Calculated properties

| formula | system | functional | remark | result |
|---|---|---|---|---|
| Sn-doped InAs (F-43m, 2.8×10²⁰ cm⁻³, 1.56% of In sites substituted) | periodic impurity array (q = 0), undoped r2SCAN+rVV10 latt. params., w/o SOC | r2SCAN | not checked against measurements; the Fermi level is uncertain; the sampled k-points may miss some valleys | Fermi level above the conduction band edge 1.195 eV |
| ZnO (P63mc) with Hf on 6.25% of the Zn sites (2.6×10²¹ cm⁻³) | periodic array of neutral dopants, at the undoped r2SCAN lattice, no spin-orbit coupling | r2SCAN | not checked against measurements | Fermi level above the conduction band edge (undoped host with as many electrons in rigid bands) 2.400 eV; density of states at the Fermi level (undoped host with as many electrons in rigid bands) 5.1e+21 per eV per cm³ |
| InGaZnO4 (space group R3m) doped with 1.4×10²¹ cm⁻³ Hf on 11.1% of the Ga sites | ordered uncharged dopants in a crystal with separate gallium and zinc layers, r2SCAN-optimized lattice of the undoped material, spin-orbit effects ignored | r2SCAN | not checked against measurements | Fermi level above the conduction band edge 1.299 eV |
| 4H-SiC (P63mc) with Sb on 2.08% of the C sites (1.0×10²¹ cm⁻³) | periodic array of neutral dopants, site beside 4 Si (hexagonal), at the undoped r2SCAN lattice, site symmetry 3m, no spin-orbit coupling | r2SCAN | not checked against measurements; another form is close in energy, and other methods may prefer it | Fermi level above the conduction band edge (undoped host with as many electrons in rigid bands) 0.331 eV; density of states at the Fermi level (undoped host with as many electrons in rigid bands) 6.6e+21 per eV per cm³ |
| GaN:O (P63mc, [O] = 1.2×10²¹ cm⁻³, 2.78% of N sites) | regularly spaced neutral dopants, constrained to the pristine r2SCAN cell, no SO coupling | HSE06 on r2SCAN geometries | not checked against measurements | Fermi level above the conduction band edge 1.312 eV |
| β-Ga2O3:Br (C2/m) with [Br] = 1.6×10²¹ cm⁻³ (2.78% of the O sites) | periodic array of neutral dopants, site beside 3 Ga (1 of them tetrahedral), at the undoped r2SCAN lattice, no spin-orbit coupling | HSE06 on r2SCAN geometries | not checked against measurements; forms that distort the whole host were lower | Fermi level above the conduction band edge 1.433 eV |
| Cl-substituted SnO2 (P42/mnm, 1.56% of the O sublattice, dopant concentration 8.6×10²⁰ cm⁻³) | periodic doping, neutral dopants in a C_2v configuration, cell held at the pristine r2SCAN size and shape, no spin-orbit interaction | LAK on r2SCAN geometries | not checked against measurements; another form is close in energy, and other methods may prefer it | Fermi level above the conduction band edge 1.060 eV |
| β-Ga2O3 (C2/m) with F on 2.78% of the O sites (1.6×10²¹ cm⁻³) | periodic array of neutral dopants, site beside 3 Ga (1 of them tetrahedral), at the undoped r2SCAN lattice, site symmetry m, no spin-orbit coupling | TASK on r2SCAN geometries | not checked against measurements; another form is close in energy, and other methods may prefer it | Fermi level above the conduction band edge (undoped host with as many electrons in rigid bands) 1.279 eV; density of states at the Fermi level (undoped host with as many electrons in rigid bands) 2.4e+21 per eV per cm³ |
| bulk Si (Fd-3m) containing As_Si defects at a site fraction of 1.85% (9.2×10²⁰ cm⁻³) | regularly spaced neutral dopants, constrained to the pristine r2SCAN cell, no SO coupling | HSE06 on r2SCAN geometries | not checked against measurements | Fermi level above the conduction band edge (undoped host with as many electrons in rigid bands) 0.267 eV; density of states at the Fermi level (undoped host with as many electrons in rigid bands) 6.2e+21 per eV per cm³ |
| InGaZnO4 (R3m) with Ta on 25% of the Zn sites (3.1×10²¹ cm⁻³) | crystal with Ga and Zn in separate layers, periodic array of neutral dopants, at the undoped r2SCAN lattice, site symmetry m, no spin-orbit coupling | TASK on r2SCAN geometries | not checked against measurements; another form is close in energy, and other methods may prefer it; the band is ill-defined, so it's taken as rigid; the Fermi level is uncertain; dopant states pin the Fermi level, so the carrier count is an estimate | Fermi level above the conduction band edge 2.355 eV |
| cubic In2O3 (Ia-3) doped with 1.9×10²¹ cm⁻³ Cl (4.17% of the O sites) | regularly spaced neutral dopants, constrained to the pristine r2SCAN cell, no SO coupling | LAK on r2SCAN geometries | not checked against measurements | Fermi level above the conduction band edge (undoped host with as many electrons in rigid bands) 1.654 eV; density of states at the Fermi level (undoped host with as many electrons in rigid bands) 2.4e+21 per eV per cm³ |
| phosphorus-doped 4H-SiC (P6_3mc) containing 1.0×10²¹ cm⁻³ of substitutional P_C (2.08% of that sublattice) | ordered neutral h-site dopants, 4 Si neighbors, undoped-host lattice (r2SCAN), site sym. 3m, w/o SOC | HSE06 on r2SCAN geometries | not checked against measurements; another form is close in energy, and other methods may prefer it | Fermi level above the conduction band edge (undoped host with as many electrons in jellium) 0.334 eV |
| Se-doped InAs (F-43m, 5.6×10²⁰ cm⁻³, 3.12% of As sites substituted) | periodic impurity array (q = 0), undoped r2SCAN+rVV10 latt. params., w/o SOC | HSE06 on r2SCAN geometries | not checked against measurements; the sampled k-points may miss some valleys | Fermi level above the conduction band edge 1.387 eV |
| arsenic-doped Si3Ge (P-4m2) with [As_Si] = 1.5×10²¹ cm⁻³ (4.17% of that sublattice) | ordered alloy, periodic array of neutral dopants, site beside 2 Si and 2 Ge, at the undoped r2SCAN lattice, site symmetry mm2, no spin-orbit coupling | r2SCAN | not checked against measurements; another form is close in energy, and other methods may prefer it; the sampled k-points may miss some valleys | Fermi level above the conduction band edge 0.481 eV |
| ZnO:Si (P63mc, [Si] = 2.6×10²¹ cm⁻³, 6.25% of Zn sites) | regularly spaced neutral dopants, constrained to the pristine r2SCAN cell, no SO coupling | HSE06 on r2SCAN geometries | not checked against measurements | Fermi level above the conduction band edge (undoped host with as many electrons in rigid bands) 2.430 eV; density of states at the Fermi level (undoped host with as many electrons in rigid bands) 4.8e+21 per eV per cm³ |
| 3C-SiC (F-43m) with N on 0.926% of the C sites (4.5×10²⁰ cm⁻³) | periodic array of neutral dopants, at the undoped r2SCAN lattice, no spin-orbit coupling | TASK on r2SCAN geometries | not checked against measurements | Fermi level above the conduction band edge (undoped host with as many electrons in rigid bands) 0.324 eV; density of states at the Fermi level (undoped host with as many electrons in rigid bands) 2.2e+21 per eV per cm³ |
| As-doped 3C-SiC (F-43m) with 6.25% of the C sites substituted (3.0×10²¹ cm⁻³) | regularly spaced neutral dopants, constrained to the pristine r2SCAN cell, no SO coupling | LAK on r2SCAN geometries | not checked against measurements; the Fermi level is uncertain | Fermi level above the conduction band edge 0.741 eV |
| β-Ga2O3:Ta (C2/m) with [Ta] = 1.6×10²¹ cm⁻³ (4.17% of the Ga sites) | neutral dopant in a periodic supercell, site coordinated by 6 O, undoped r2SCAN lattice parameters, without SOC | r2SCAN | not checked against measurements | Fermi level above the conduction band edge 1.336 eV |
| arsenic-doped 4H-SiC (P6_3mc) containing 3.0×10²¹ cm⁻³ of substitutional As_Si (6.25% of that sublattice) | periodic neutral impurity centers of 3m symmetry, pseudo-cubic site with a first shell of 4 C, pristine r2SCAN lattice vectors, non-SOC calculation | HSE06 on r2SCAN geometries | not checked against measurements; another form is close in energy, and other methods may prefer it | Fermi level above the conduction band edge (undoped host with as many electrons in jellium) 0.561 eV |
| SnO2:Nb (P42/mnm, 6.25% of the Sn sublattice, [Nb] = 1.7×10²¹ cm⁻³) | regularly spaced neutral dopants, constrained to the pristine r2SCAN cell, no SO coupling | r2SCAN | not checked against measurements; dopant states pin the Fermi level, so the carrier count is an estimate | Fermi level above the conduction band edge 0.603 eV |
| Se-doped InP (F-43m, 6.1×10²⁰ cm⁻³, 3.12% of P sites substituted) | periodic impurity array (q = 0), undoped r2SCAN+rVV10 latt. params., w/o SOC | LAK on r2SCAN geometries | not checked against measurements | Fermi level above the conduction band edge (undoped host with as many electrons in rigid bands) 0.819 eV; density of states at the Fermi level (undoped host with as many electrons in rigid bands) 5.2e+21 per eV per cm³ |
| Si (Fd-3m) with Sb on 1.85% of the Si sites (9.2×10²⁰ cm⁻³) | periodic array of neutral dopants, at the undoped r2SCAN lattice, no spin-orbit coupling | LAK on r2SCAN geometries | not checked against measurements | Fermi level above the conduction band edge (undoped host with as many electrons in jellium) 0.255 eV |
| antimony-doped 4H-SiC (P6_3mc) containing 1.3×10²¹ cm⁻³ of substitutional Sb_Si (2.78% of that sublattice) | periodic neutral impurity centers of 3m symmetry, pseudo-cubic site with a first shell of 4 C, pristine r2SCAN lattice vectors, non-SOC calculation | LAK on r2SCAN geometries | not checked against measurements; another form is close in energy, and other methods may prefer it | Fermi level above the conduction band edge (undoped host with as many electrons in rigid bands) 0.370 eV; density of states at the Fermi level (undoped host with as many electrons in rigid bands) 7.9e+21 per eV per cm³ |
| bulk Si (Fd-3m) containing As_Si defects at a site fraction of 1.56% (7.7×10²⁰ cm⁻³) | regularly spaced neutral dopants, constrained to the pristine r2SCAN cell, no SO coupling | LAK on r2SCAN geometries | not checked against measurements | Fermi level above the conduction band edge (undoped host with as many electrons in jellium) 0.233 eV |